According to r²SCAN, the Y$_{2}$Ge$_{3}$ (001) surface (No. 71) (8.3 Å slab) has a near-Fermi-level density of states (DOS, window half-width ≈ 0.2 eV) of 0.565 states/eV per atom.
At the r²SCAN level, the AuCuIn (100) surface (No. 107) (8.5 Å slab) (remark: doubtful) shows a near-Fermi-level density of states (DOS, window half-width ≈ 0.2 eV) of 0.367 states/eV per atom.
At the HSE06 level, the Nb$_{2}$CSb (11-20) surface (No. 166) (8.2 Å slab) shows a near-Fermi-level density of states (DOS, window half-width ≈ 0.2 eV) of 0.545 states/eV per atom.
At the PBEsol level, the Fe$_{3}$Co$_{2}$Ni$_{3}$ (110) surface (No. 99) (3.4 Å slab) shows a near-Fermi-level density of states (DOS, window half-width ≈ 0.2 eV) of 1.191 states/eV per atom, a spin polarization around the Fermi energy of -70.96 % and a largest on-site spin moment of 2.949 Bohr magnetons.
According to LDA, the C14 Laves phase ScTc$_{2}$ (10-10) surface (No. 194) (13.5 Å slab) has a near-Fermi-level density of states (DOS, window half-width ≈ 0.2 eV) of 1.006 states/eV per atom.
At the LDA level, Hf$_{2}$ZnN (No. 166) shows a near-Fermi-level density of states (DOS, window half-width ≈ 0.2 eV) of 0.438 states/eV per atom and an average electron speed at the Fermi level of 4.232 10⁵ m/s.
At the rMS-RPBEl level, L1₂-ordered Pd$_{3}$Ag shows a near-Fermi-level density of states (DOS, window half-width ≈ 0.2 eV) of 1.034 states/eV per atom.
According to HISS, the LaYBi (100) surface (No. 129) (6.9 Å slab) has a near-Fermi-level density of states (DOS, window half-width ≈ 0.2 eV) of 1.024 states/eV per atom.
According to r²SCAN+D3(BJ)-ATM, YZn$_{2}$Ga (No. 194) has a near-Fermi-level density of states (DOS, window half-width ≈ 0.2 eV) of 0.159 states/eV per atom.
At the r²SCAN level, the (110) surface of RuNbO4 (I41md) (9.6 Å film) shows a near-Fermi-level density of states (DOS, window half-width ≈ 0.2 eV) of 0.239 states/eV per atom, a spin polarization around the Fermi energy of -81.48 % and a largest on-site spin moment of 0.771 Bohr magnetons.
According to PBEsol, the Sc$_{4}$Pd$_{5}$Ag (110) surface (No. 123) (9.3 Å slab) (remark: doubtful) has a near-Fermi-level density of states (DOS, window half-width ≈ 0.2 eV) of 0.538 states/eV per atom.
According to r²SCAN, the Co$_{2}$Ni$_{2}$GeSi$_{3}$ (110) surface (No. 42) (8.8 Å slab) has a near-Fermi-level density of states (DOS, window half-width ≈ 0.2 eV) of 0.438 states/eV per atom and a largest on-site spin moment of 0.923 Bohr magnetons.
At the r²SCAN level, the Y$_{5}$PtS$_{4}$ (100) surface (No. 139) (3.9 Å slab) shows a near-Fermi-level density of states (DOS, window half-width ≈ 0.2 eV) of 1.207 states/eV per atom.
According to vdW-DF2, the (110) surface of RhPtNi2 (P4mm) (5.7 Å film) has a near-Fermi-level density of states (DOS, window half-width ≈ 0.2 eV) of 1.794 states/eV per atom, a spin polarization around the Fermi energy of -17.56 % and a largest on-site spin moment of 0.635 Bohr magnetons.
At the HISS level, the BaSr$_{4}$Zn (101) surface (No. 123) (11.6 Å slab) shows a near-Fermi-level density of states (DOS, window half-width ≈ 0.2 eV) of 1.151 states/eV per atom.
At the PBEsol level, MgSc$_{2}$Fe (No. 123) shows a near-Fermi-level density of states (DOS, window half-width ≈ 0.2 eV) of 0.468 states/eV per atom.
According to GAM, the PtAu$_{2}$ (11-20) surface (No. 164) (7.1 Å slab) has a near-Fermi-level density of states (DOS, window half-width ≈ 0.2 eV) of 0.539 states/eV per atom.
According to PBEsol, the CoNi$_{3}$Al$_{3}$ (100) surface (No. 44) (4.0 Å slab) has a near-Fermi-level density of states (DOS, window half-width ≈ 0.2 eV) of 1.104 states/eV per atom, a spin polarization around the Fermi energy of -34.18 % and a largest on-site spin moment of 1.533 Bohr magnetons.
At the PBEsol level, V$_{4}$WIr$_{5}$ (No. 123) shows a near-Fermi-level density of states (DOS, window half-width ≈ 0.2 eV) of 0.959 states/eV per atom.
At the PBEsol level, the Mg$_{2}$ScSn$_{3}$ (100) surface (No. 65) (9.0 Å slab) shows a near-Fermi-level density of states (DOS, window half-width ≈ 0.2 eV) of 0.552 states/eV per atom.
According to rVV10, ZrTiSe$_{4}$ (No. 12) has a near-Fermi-level density of states (DOS, window half-width ≈ 0.2 eV) of 0.202 states/eV per atom.
According to r²SCAN, the hexagonal VB$_{2}$ (10-11) surface (7.8 Å slab) has a near-Fermi-level density of states (DOS, window half-width ≈ 0.2 eV) of 0.332 states/eV per atom.
At the AM05 level, the CuInSn$_{2}$ (110) surface (No. 123) (11.3 Å slab) shows a near-Fermi-level density of states (DOS, window half-width ≈ 0.2 eV) of 0.487 states/eV per atom.
According to optPBE-vdW, the NbIr (001) surface (No. 11) (19.5 Å slab) has a near-Fermi-level density of states (DOS, window half-width ≈ 0.2 eV) of 0.760 states/eV per atom.
According to HSE12, Ir$_{2}$Sn$_{3}$ (No. 15) has a near-Fermi-level density of states (DOS, window half-width ≈ 0.2 eV) of 0.225 states/eV per atom.
According to HSE06, the (10-10) surface of La3RhNi2Sn3 (P-62m) (6.4 Å film) has a near-Fermi-level density of states (DOS, window half-width ≈ 0.2 eV) of 0.453 states/eV per atom.
At the r²SCAN level, the Mg$_{2}$Sc$_{6}$N (111) surface (No. 225) (5.2 Å slab) shows a near-Fermi-level density of states (DOS, window half-width ≈ 0.2 eV) of 1.520 states/eV per atom.
At the PBEsol level, the tetragonal Heusler FeRh$_{2}$Sn (100) surface (6.1 Å slab) shows a near-Fermi-level density of states (DOS, window half-width ≈ 0.2 eV) of 0.983 states/eV per atom, a spin polarization around the Fermi energy of -51.17 % and a largest on-site spin moment of 3.202 Bohr magnetons.
According to BEEF-vdW, the (001) surface of CaPtGa2 (Cmcm) (6.9 Å film) has a near-Fermi-level density of states (DOS, window half-width ≈ 0.2 eV) of 0.457 states/eV per atom.
According to r²SCAN, the CaY$_{2}$Zn$_{2}$ (100) surface (No. 127) (12.3 Å slab) has a near-Fermi-level density of states (DOS, window half-width ≈ 0.2 eV) of 1.055 states/eV per atom.
According to PBEsol, a thin (110)-oriented layer of MnPtCuAl (roughly 11 Å in thickness, outermost Al sites occupied by In) has a near-Fermi-level density of states (DOS, window half-width ≈ 0.2 eV) of 0.475 states/eV per atom, a spin polarization around the Fermi energy of -16.32 % and a largest on-site spin moment of 3.817 Bohr magnetons.
According to PBEsol, MnIr$_{3}$ (No. 187) has a near-Fermi-level density of states (DOS, window half-width ≈ 0.2 eV) of 0.862 states/eV per atom and an average electron speed at the Fermi level of 4.788 10⁵ m/s.